DFT results

The reaction Si-O + H2S → Si-SH + H-O of one molecule with one Si-O bond in fluorosilicate glass (SiOF) with 7% F (modelled as Si36F8O68) (at one 1.63 Å bond picked for a low transition state, with the attacked Si bonded to 4 O, and the leaving O to 2 Si at an angle of 132° to the bond, in the product) was studied in r2SCAN+rVV10 (remark: the glass is a bond-switching model), where its internuclear distance r between the attacked silicon and the leaving oxygen equals 2.70 Å, its d(Si–S) between the attacked atom and the S from the molecule equals 2.14 Å, its d(S_molecule–H_transferred) equals 2.47 Å and its d(O_leaving–H_transferred) equals 0.97 Å.

Within r2SCAN+rVV10, the reaction Si-O + HCl → Si-Cl + H-O of one molecule with one Si-O bond in a-Hf2Si2O5N2 (selected typical bond: 1.67 Å, target Si coordination: 2 O and 2 N, leaving O coordination: 2 Si, bond angle at that O: 129°, reported for the transition state) (remark: a learned potential made the glass; other bonds change too; the highest of 2 saddles) is found to have an internuclear distance r between the attacked silicon and the leaving oxygen of 1.96 Å, a d(Si–Cl) between the attacked atom and the Cl from the molecule of 2.58 Å, a d(Cl_molecule–H_transferred) of 2.08 Å and a d(O_leaving–H_transferred) of 0.99 Å.

The reaction Si-O + NH3 → Si-NH2 + H-O of one molecule with one Si-O bond in amorphous Zn2SiO4 (at one 1.61 Å bond picked as typical, with the attacked Si bonded to 4 O, and the leaving O to 1 Si and 2 Zn at angles of 108° and 143° to the bond, with the molecule beside it, before it reacts) was studied in r2SCAN+rVV10 (remark: a learned potential made the glass; other bonds change too), where its internuclear distance r between the attacked silicon and the leaving oxygen equals 1.62 Å, its d(Si–N) between the attacked atom and the N from the molecule equals 3.14 Å, its d(N_molecule–H_transferred) equals 1.02 Å and its d(O_leaving–H_transferred) equals 2.33 Å.

Within r2SCAN+rVV10, the reaction Si-O + HBr → Si-Br + H-O of one molecule with one Si-O bond in glassy SiO_x at x = 1.75 (Si40O70 structural model) (at one typical 1.63 Å bond of the attacked SiO4 unit, leaving O shared by 2 Si with a bond angle of 137°, transition-state values) (remark: the glass is a bond-switching model) is found to have an internuclear distance r between the attacked silicon and the leaving oxygen of 1.86 Å, a d(Si–Br) between the attacked atom and the Br from the molecule of 2.70 Å, a d(Br_molecule–H_transferred) of 2.10 Å and a d(O_leaving–H_transferred) of 1.02 Å.

The reaction Si-O + H2 → Si-H + H-O of one molecule with one Si-O bond in amorphous SiOₓ with x = 1.5 (modelled as Si44O66) (at one 1.66 Å bond picked for a low transition state, with the attacked Si bonded to 3 O and 1 Si, and the leaving O to 2 Si at an angle of 121° to the bond, with the molecule beside it, before it reacts) was studied in r2SCAN+rVV10 (remark: the glass is a bond-switching model), where its internuclear distance r between the attacked silicon and the leaving oxygen equals 1.66 Å, its internuclear distance r between the target silicon and the molecule's hydrogen atom that attacks it equals 3.81 Å, its r(attacking H···transferred H) equals 0.75 Å and its d(O_leaving–H_transferred) equals 2.75 Å.

The reaction Si-O + NH3 → Si-NH2 + H-O of one molecule with one Si-O bond in a-CaMgSi2O6 (transition state (‡), representative 1.68 Å Si–O bond, Si with 4 O, departing O with 2 Si and 1 Mg at 96° and 126° to the bond) was studied in r2SCAN+rVV10 (remark: a learned potential made the glass; other bonds change too), where its internuclear distance r between the attacked silicon and the leaving oxygen equals 2.88 Å, its d(Si–N) between the attacked atom and the N from the molecule equals 1.76 Å, its d(N_molecule–H_transferred) equals 1.29 Å and its d(O_leaving–H_transferred) equals 1.17 Å.

Within r2SCAN+rVV10, the reaction Si-O + HCl → Si-Cl + H-O of one molecule with one Si-O bond in densified amorphous SiO2 (at one 1.65 Å bond picked for a low transition state, with the attacked Si bonded to 4 O, and the leaving O to 2 Si at an angle of 116° to the bond, at the transition state) (remark: the glass is a bond-switching model) is found to have an internuclear distance r between the attacked silicon and the leaving oxygen of 2.20 Å, a d(Si–Cl) between the attacked atom and the Cl from the molecule of 2.13 Å, a d(Cl_molecule–H_transferred) of 2.44 Å and a d(O_leaving–H_transferred) of 0.97 Å.

The reaction Si-O + HBr → Si-Br + H-O of one molecule with one Si-O bond in amorphous La2Si2O7 (at one 1.7 Å bond picked for a low product, with the attacked Si bonded to 4 O, and the leaving O to 2 Si at an angle of 140° to the bond, in the product) was studied in r2SCAN+rVV10 (remark: a learned potential made the glass; other bonds change too; the molecule splits at another bond first), where its internuclear distance r between the attacked silicon and the leaving oxygen equals 3.63 Å, its d(Si–Br) between the attacked atom and the Br from the molecule equals 2.45 Å, its d(Br_molecule–H_transferred) equals 3.12 Å and its d(O_leaving–H_transferred) equals 1.00 Å.